Calculated properties

r²SCAN+rVV10 predicts that one CO2 molecule in glassy SiO2 of low density (static geometry at the minimum-energy site of one simulation cell, centre 2.93 Å from the closest atom of the guest-free glass, closest contact C···O = 2.94 Å) (remark: the glass is a bond-switching model) has a harmonic wavenumber of the guest with the glass held still (highest mode) of 2410 cm-1, a harmonic wavenumber of the guest with the glass held still (2nd highest mode) of 1350 cm-1, a harmonic wavenumber of the guest with the glass held still (3rd highest mode) of 640 cm-1, a harmonic wavenumber of the guest with the glass held still (4th highest mode) of 640 cm-1, a harmonic wavenumber of the guest with the glass held still (5th highest mode) of 120 cm-1 and a harmonic wavenumber of the guest with the glass held still (6th highest mode) of 90 cm-1.

PBEsol predicts that the Ruddlesden-Popper form of Sr4Ti3O10 ((001) film at -1% biaxial strain, space group Cmce) (remark: not checked against measurements) has a strain energy relative to the stress-free cell of 40.8 meV per formula unit and a mean in-plane stress (positive if tensile) of -3.1 GPa.

r²SCAN predicts that an Al atom inserted into amorphous Ni60Nb40 (initially placed in the largest voids and relaxed, averaged over sites) (remark: a learned potential made the glass) has a Bader charge of Al (at rest) of 1.47 e, a Bader volume of Al (at rest) of 7.4 Å³, a magnetic moment of Al (at rest) of 0.0 μB and a distance from Al to its nearest atom (at rest) of 2.33 Å.

PBEsol predicts that polar orthorhombic (Pca21) HfO2 with Ba on 3.12% of the cation sites and compensating vacancies on 1.56% of the O sites ((111) film at -1% biaxial strain, one quasi-random Hf31BaO63 cell, uniform polarization reversal through the tetragonal structure) (remark: the same calculation in r2SCAN+rVV10 missed its lab check; real films switch at far lower fields) has an intrinsic coercive field from the path's steepest slope (forward) of 13.6 MV/cm and an intrinsic coercive field from the path's steepest slope (backward) of 8.1 MV/cm.

transition-state theory on optB88-vdW//r²SCAN+rVV10 gives the reaction [C5H7N2]* + Mo(CO)6 → [C5H7N2]Mo(CO)5* + CO at a full inhibitor layer of 1,3-dimethylimidazol-2-ylidene (bound by IMe → C5H7N2* + ½ H2; 3.4 per nm²) on bare (110) face of tungsten (cell footprint 1.48 nm², gas pressure set to 10 Pa) (remark: not checked against measurements; from a constrained structure, not a true saddle; with estimated vibrations) a log10 of the rate constant of the reaction from the adsorbed state in s⁻¹ (250 °C) of -24.7.

HSE06 on r²SCAN geometries predicts that a Zn atom (bonded to 4 O at 1.94 to 2.10 Å) in amorphous In-Zn mixed oxide with a molar In-to-Zn ratio of 1:1 (pristine, quenched model 3) (remark: such values missed their lab check; a learned potential made the glass; the sign means little, as η is near 1) has a quadrupole coupling C_Q of ⁶⁷Zn of 24.4 MHz.

HSE06 predicts that a-SiO2/a-InGaZnO4 interface with a nearby oxygen vacancy (3.1 Å into the a-InGaZnO4 from interface 2) (remark: one site in one model; shallow levels aren't counted; a lower structure may be missing) has a stable charge with the Fermi level at the VBM of amorphous InGaZnO4 of 2 e and a stable charge with the Fermi level at the CBM of amorphous InGaZnO4 of 0.00 e.

RPBE//r²SCAN+rVV10 gives the reaction 1/2 S2(g) → S(surface) on Ni(100) + 4.2 S/nm² (adsorbed on the bare surface) (lateral cell area of 0.96 nm²) (remark: r2SCAN+rVV10 missed its lab check; its electronic state is in doubt) a mean reaction energy (from zero up to this coverage) of -2.97 eV and a mean reaction energy (from 1.0 per nm² up to this coverage) of -2.94 eV.

RPBE predicts that pseudomorphic tantalum on magnesium (0001) (remark: the same calculation in r2SCAN+rVV10 missed its lab check on wetting) has an energy per atom to add monolayer 1 from the unstrained bulk metal (negative if it wets) of 1.92 eV, an energy per atom to add monolayer 2 from the unstrained bulk metal of -0.21 eV, an energy per atom to add monolayer 3 from the unstrained bulk metal of 0.33 eV, a change in surface energy from the first monolayer, against the bulk metal of 3.40 J/m², a binding energy per atom of the first monolayer against free atoms (positive if bound) of 5.56 eV and an energy per atom to bury the first monolayer under the substrate's top layer of -0.79 eV.

LC-ωPBE gives a near-interface N dangling bond back-bonded to two Ga and one Al for Si3N4 on polar Al0.25Ga0.75N faces (0.8 Å into the Al0.25Ga0.75N from interface 2, the N face, (000-1), of Al0.25Ga0.75N against Si3N4, total charge 0, reaction: N• + H2 → N-H + H) (remark: one path at one site in one model; the released atom ends up bonded, not free; more than one step, with one saddle converged; not checked against measurements) an energy of the transition state relative to the neutral dangling bond alone and H2 in the gas of 0.61 eV.

RPBE predicts that Rh_4 on clean RuO2(110) (non-reacted adsorption configuration) (remark: the same calculation in r2SCAN+rVV10 missed its lab check; the slab's magnetism may be an artefact; its magnetic state differs between methods) has an energy of the heaped or upright form less the flat-lying form of 0.41 eV.

harmonic transition-state theory on RPBE//rev-vdW-DF2 gives the surface reaction CH3C(CH)O_ads → CH3C(C)O_ads + H_ads on single-crystal Cu(111) a log10 of the forward rate constant in s⁻¹ (200 °C) of -1.5, a log10 of the forward rate constant in s⁻¹ (300 °C) of 1.1, a log10 of the forward rate constant in s⁻¹ (400 °C) of 2.9 and a log10 of the backward rate constant in s⁻¹ (300 °C, per site at unit coverages) of 7.6.

RPBE on rescaled r²SCAN geometries predicts that fluorine trapped by the aluminum vacancy in AlMo3 (Pm-3n, no. 223) (F coordinated by 5 Mo, vacancy formation energy included, F referenced to F2 gas and removed Al to elemental Al) (remark: not checked against measurements) has a solution energy (without zero-point energy) of 2.57 eV and a solution energy (with zero-point energy from r2SCAN) of 2.60 eV.

optB88-vdW//rev-vdW-DF2 gives adsorbed Al(CH3CH(CH2)CH3)F2 on the mixed Al–Rh-terminated (110) facet of RhAl (remark: the same calculation in rev-vdW-DF2 missed its lab check) an adsorption energy (negative if bound) of -2.14 eV and a formation energy (against Al(s), CH4(g), HF(g) and H2(g)) of -2.56 eV.

ωB97M(2)//PBE0-D3(BJ) gives the gas-phase reaction Cu(dmap)2 → CuH(dmap) + CH3N(CH3)CH2C(CH3)O (dmap: 1-dimethylamino-2-propoxide) (remark: the same calculation in ωB97M-V missed its lab check on main-group barriers; the saddle lies below the separated products) an activation enthalpy at 298 K (one step) of 150.0 kJ/mol.

PBEsol on HSE06 geometries gives a B-vacancy complex in Si-I (charge -1, spin 1, about C3v symmetry, nucleus: Si with 4 Si at 2.36 to 2.37 Å, 3.99 Å from the atom with the most spin, mean of 6 alike) a net spin on the atom (in its Voronoi cell) of 0.031 electrons.